Task: estimate the HISS+SOC result for a 2D slab of Sn₄GeS₅Se₅ (#8) (2L).
Answer: calculated band gap 1.27 eV

Task: estimate the r2SCAN+D3(BJ)-ATM result for the point defect Cd_In in MgAg₂InF₇ weberite (1-in-4 replacement).
Answer: net spin moment of the cell 1 μB and largest spin moment on one atom 0.310 μB

Q: What does LDA give for the point defect Fe_Cu in wurtzite-stannite Cu₂CdSiS₄ (1-in-8 replacement)?
A: The net spin moment of the cell is 3.074 μB and the largest spin moment on one atom is 2.491 μB.

Task: estimate the r²SCAN result for the point defect Fe_Ir in half-Heusler ZrIrAs (1-in-8 replacement).
Answer: net spin moment of the cell 1 μB and largest spin moment on one atom 1.386 μB

Task: estimate the GW (G₀W₀@PBEsol) result for a 2D slab of W₂SeTe₃ (#11) (1 monolayer).
Answer: calculated band gap 1.83 eV

Task: estimate the mBJ result for HfZrSiGeO₈ (#119) (remark: doubtful).
Answer: electron effective mass 2.90 m_e

Task: estimate the r²SCAN result for ZrGe (Cmcm).
Answer: density of states within about 0.2 eV of the Fermi level 0.335 states/eV per atom and mean Fermi velocity 4.075 10⁵ m/s

Task: estimate the PET-OMat-S (machine-learned potential) result for Li substituting for Zn in Mg2Cu3Zn (P63/mmc) (1 in 6).
Answer: substitution energy 0.35 eV